Calculated properties

Calculations on Ti₅TaIr₂ [P4̄m2] with r2SCAN yield a quadrupole coupling size (Ir) of 89.1 MHz and a highest NQR line (Ir) of 45.0 MHz.
Calculations on NbFe₂Ir [P4/mmm] with r2SCAN+SOC yield a magnetic anisotropy constant of -10.9 MJ/m³ and a magnetic anisotropy energy of -1.9 meV per magnetic atom.
Calculations on InSnP₁₄ [Pnma] with r2SCAN yield an energy above hull of 50 meV/atom.
With HSE06+SOC, we obtain for holes in Mg₁₅ZnO₁₆ [P4/mmm] a Seebeck coefficient at 900 K (doping 1e+18 per cm³) of 837 μV/K, a Seebeck coefficient at 900 K (doping 1e+19 per cm³) of 639 μV/K, a Seebeck coefficient at 900 K (doping 1e+20 per cm³) of 441 μV/K and a Seebeck coefficient at 900 K (doping 1e+21 per cm³) of 247 μV/K.
With r2SCAN+SOC, we obtain for holes in La₃Si₂O₈Cl [C2/c] a highest power factor over relaxation time (300 K) of 12 ×10¹⁰ W/(m K² s), a highest power factor over relaxation time (600 K) of 14 ×10¹⁰ W/(m K² s) and a highest power factor over relaxation time (900 K) of 15 ×10¹⁰ W/(m K² s).
Calculations on the W_As defect in PbAs₂O₆ [P3̄1m] (at the allowed chemical potentials that minimize its formation energy) with r2SCAN with HSE06 band edges yield a formation energy with Fermi level at valence band top (charge +1) of -0.78 eV, a formation energy with Fermi level at valence band top (charge 0) of 1.56 eV and a formation energy with Fermi level at valence band top (charge -1) of 4.94 eV.
Calculations on the I_Te defect in hexagonal MoTe₂ (at the allowed chemical potentials that minimize its formation energy) with r2SCAN+rVV10 with HSE06 band edges yield a formation energy with Fermi level at valence band top (charge -1) of 3.13 eV.
Calculations on Pm-3n Nb3Pt(111) on P3121 BiPO4(0001) with r2SCAN+rVV10 with HSE06 band edges (remark: this method failed a lab check: a barrier's change between two metals on one substrate) yield an electron barrier of 1.16 eV.
Calculations on YbPt₃Ga₂ [P6/mmm] with r2SCAN yield a field gradient Vzz (Pt) of -10.1 ×10²¹ V/m² and a field gradient's asymmetry (Pt) of 0.71.
With r2SCAN+rVV10, we obtain for Ba₆IrO₂ [C2/m] a magnetic moment of 0.00 μB/atom.
Calculations on Pd₄PtAg₅ [P1̄] with r2SCAN yield a field gradient Vzz (Pt) of -2.26 ×10²¹ V/m² and a field gradient's asymmetry (Pt) of 0.93.
Calculations on electrons in orthorhombic Ta₂NiSe₅ with r2SCAN+SOC (remark: The undoped crystal's own electrons and holes change the coefficient by 10 μV/K or more up to 10²⁰ per cm³ at 300 K, up to 10²¹ at 600 K and up to 10²¹ at 900 K, and the second set's often at heavier doping and lower temperature too. Those values hang on the overlap, and on giving electrons and holes the same relaxation time. r2SCAN can close a real gap) yield a Seebeck coefficient at 300 K (doping 1e+18 per cm³) of -2 μV/K and a Seebeck coefficient at 300 K (doping 1e+19 per cm³) of -4 μV/K.
With r2SCAN+rVV10, we obtain for MgSb2F12 [C2] a rms displacement along one axis at 298 K (Mg) of 0.097 Å, a rms displacement along one axis at 298 K (Sb) of 0.091 Å and a rms displacement along one axis at 298 K (F) of 0.122 Å.
Calculations on Bi2Te3-type In₂Te₃ with r2SCAN+SOC (remark: The undoped crystal's own electrons and holes change the coefficient by 10 μV/K or more up to 10²¹ per cm³ at 300 K, up to 10²¹ at 600 K and up to 10²¹ at 900 K, and the second set's often at heavier doping and lower temperature too. Those values hang on the overlap, and on giving electrons and holes the same relaxation time. r2SCAN can close a real gap. HSE06 gives these bands no gap) yield a undoped Seebeck coefficient with scattering by density of states (300 K) of 4 μV/K.
Calculations on NdMnSi [P4/nmm] with r2SCAN yield a plasma frequency of 0.52 eV, a rms Fermi velocity of 1.34 ×10⁵ m/s, a resistivity times mean free path of 269 ×10⁻¹⁶ Ω m², a lowest plasma frequency of 0.51 eV, a highest plasma frequency of 0.53 eV and a resistivity times mean free path along best axis of 269 ×10⁻¹⁶ Ω m².
With HSE06, we obtain for the Cu_Hf defect in a-HfO₂ (remark: this method failed its lab check; a learned potential made the glass) a standard deviation over sites of the transition level above valence band (-1/-2) of 0.32 eV and a standard deviation over sites of the transition level above valence band (-2/-3) of 0.44 eV.